HSE06 gives tetragonal intermetallic W<sub>3</sub>Mo(100) surface [No. 129] (9.4 Å film) (remark: doubtful: it includes the strain energy of another functional's geometry) a specific surface energy of 4.42 J m⁻².

LDA gives the (101) surface of tetragonal barium aluminum germanide (BaAl<sub>2</sub>Ge<sub>2</sub>) [No. 139] (12.1 Å film) (remark: doubtful: it includes the strain energy of another functional's geometry) a specific surface energy of 0.89 J m⁻².

BLYP predicts that the (10-11) surface of Ir3Cu2 [R-3m] (9.2 Å film) (remark: doubtful: it includes the strain energy of another functional's geometry) has a specific surface energy of 1.95 J m⁻².

N12 predicts that monoclinic intermetallic Pt<sub>2</sub>Pd<sub>2</sub>Ni<sub>5</sub>(100) surface [No. 12] (20.8 Å film) (remark: doubtful: it includes the strain energy of another functional's geometry) has a specific surface energy of 2.12 J m⁻².

r2SCAN predicts that L12 Co<sub>3</sub>V(311) surface (6.3 Å film) (remark: doubtful: the reference from which the result counts may be unsound) has a specific surface energy of 2.63 J m⁻².

r2SCAN predicts that orthorhombic BGaInSb<sub>3</sub>(100) surface [No. 44] (8.3 Å film) has a specific surface energy of 0.47 J m⁻².

r2SCAN+SOC predicts that the (100) surface of Be4CdTe5 [I-4m2] (8.1 Å film) (remark: doubtful: it includes the strain energy of another functional's geometry) has a specific surface energy of 0.36 J m⁻².

r2SCAN predicts that trigonal CHf<sub>2</sub>N<sub>3</sub>Ta<sub>2</sub>(11-20) surface [No. 164] (7.7 Å film) has a specific surface energy of 2.85 J m⁻².